Calculated properties

AlGaO₃ (Cm, No. 8), +2% uniaxial deformation along [001] by PET-MAD-S 1.6 (machine-learned potential) => volume per atom 10 Å3/atom
ordered Sc₀.₅Al₀.₅N (P3m1, No. 156), at 10 gigapascals by GGA-PBE => conduction-band effective mass 0.52 m0
ordered Ba₀.₅Sr₀.₅Pd₂Bi₂ (C2/m, No. 12) by PET-OMAD-S (machine-learned potential) => ΔHf -0.6 eV per atom
ordered AlAs₀.₅Sb₀.₅ (P4̄m2, No. 115), (001) biaxial strain, ε = -1% by MACE-MPA-0 (machine-learned potential) (remark: without LO-TO splitting) => highest optical phonon frequency at Γ 315 cm-1
Ge₅Si₇ (Cm, No. 8), (001) biaxial strain, ε = -0.5% by HSE06@PBE => calculated Eg 1.1 eV
ordered SnGePI₀.₅Br₀.₅, two-dimensional (2D) nanosheet by r2SCAN+D3(BJ) (remark: doubtful) => E_vac − E_CBM 4.2 eV
ordered Mg₀.₅Cd₀.₅SnO₃ (R3, No. 146), shear strain of +1.8% between the [112̄0] and [0001] directions by GGA-PBE => conduction-band effective mass 0.22 m0
Ge₂S₅SbSc, two-dimensional (2D) nanosheet by SCAN (remark: doubtful) => IP 6.6 eV
ordered Ta₀.₅Nb₀.₅VO₅ (Pm, No. 6), -1% uniaxial deformation along [010] by revPBE => directional harmonic mean hole mass ⟨1/mh*⟩⁻¹ 2.692 m0
CaBe2Ge2-type Ni₂P₂Th by SevenNet-l3i5 (machine-learned potential) (remark: without LO-TO splitting) => highest optical phonon frequency at Γ 338 cm-1
BaO₆PbSn₂ (Amm2, No. 38), (001) biaxial strain, ε = +1% by r²SCAN => lowest optical phonon frequency at Γ (imaginary shown as negative) -35.04 cm-1
Si₄TaTi₃ (Pmmm, No. 47), +0.8% uniaxial deformation along [100] by SCAN => near-Fermi-level density of states (DOS, window half-width ≈ 0.2 eV) 0.532 states/eV per atom
MnNiP2S6 (C2) by GGA-PBE => directional harmonic mean hole mass ⟨1/mh*⟩⁻¹ 0.752 m0, maximum local spin moment 4.006 μB
HfZrNb2O8 (P2/m), -1.6% uniaxial strain along [001] by GGA-PBE => calculated Eg 0.0 eV
HfN (Fm-3m), on the lattice of InN by AM05+SOC => near-Fermi-level density of states (DOS, window half-width ≈ 0.2 eV) 0.331 states/eV per atom, average electron speed at the Fermi level 10.02 10⁵ m/s
Lu2ScGa9 (P-3m1) by GGA-PBE => near-Fermi-level density of states (DOS, window half-width ≈ 0.4 eV) 0.373 states/eV per atom
CdSe (cadmium selenide) (P6₃mc, No. 186) by GGA-PBE => volume per atom 30 Å3/atom
O₆PbSc₂Zr (R32, No. 155), at 16 gigapascals by r²SCAN => directional harmonic mean hole mass ⟨1/mh*⟩⁻¹ 1.677 m0
TaWC2 (P4/mmm), +2.4% biaxial strain in the (001) plane, other dimensions held by SevenNet-l3i5 (machine-learned potential) (remark: without LO-TO splitting) => highest optical phonon frequency at Γ 405 cm-1
NaCl-type sodium bromide by r²SCAN => directional harmonic mean hole mass ⟨1/mh*⟩⁻¹ 1.040 m0, m.p. 962.9 K [observed: melting point 750 °C, or 1023 K]
CdZn4Se5 (I-4m2), +0.8% uniaxial strain along [110] by PET-OMat-S (machine-learned potential) => E_strained − E_unstrained 0.234 meV atom⁻¹, axial stress under uniaxial loading (tensile positive) 0.363 GPa
CsCl-type MgPd (Pm3̄m, No. 221) by GGA-PBE (remark: doubtful) => average electron speed at the Fermi level 6.156 10⁵ m/s
MnZn (Pm3̄m, No. 221) by WC => net magnetic moment μ 1.4 μ_B/atom
ordered Hf₀.₅Ti₀.₅Ge (Pmma, No. 51), (001) biaxial strain, ε = +3% by GGA-PBEsol => a 7.806 Å, cell length b 3.908 Å, unit-cell parameter c 4.514 Å, density 8.964 g/cc, nearest-neighbor distance averaged over all atoms 2.761 Å, shortest center-to-vertex distance in the Hf coordination polyhedron 2.761 Å
BrPb₂Sb (P3m1, No. 156), lattice fixed to that of Pb₂SbI by HSE => calculated Eg 0.7 eV
PbZrO₃ (PZO) (Amm2, No. 38) by GGA-PBEsol => conduction-band effective mass 0.33 m0
MoCo2B4 (Immm), +3% biaxial strain in the (010) plane, other dimensions held by AM05 => calculated Eg 0.0 eV
Fe (Fm-3m) by PET-OMat-S (machine-learned potential) => Hill shear modulus 99.68 GPa, polycrystalline Young's modulus (Hill) 228.4 GPa, elastic stiffness c11 167.2 GPa, elastic stiffness c12 77.52 GPa, elastic stiffness c44 168.8 GPa [observed: Fe (α bcc, Im-3m): shear modulus 82 GPa; Fe (α, Im-3m): Young's modulus 210 GPa (293 K)]
AlGaS₂Te (Imm2, No. 44) by r²SCAN => calculated minimum direct band gap 2.509 eV
AlBNSb (P6̄m2, No. 187) by LDA (remark: doubtful: the gap is so narrow that the bands may be crossed or inverted) => calculated Eg 0.0 eV
Ge₂O₁₀Zr₃ (R3̄m, No. 166), at 2 gigapascals by PW91 => directional harmonic mean hole mass ⟨1/mh*⟩⁻¹ 1.024 m0
B₂CGeHg (Pmn2₁, No. 31) by PET-OMat-S (machine-learned potential) => lowest optical phonon frequency at Γ (imaginary shown as negative) 45.81 cm-1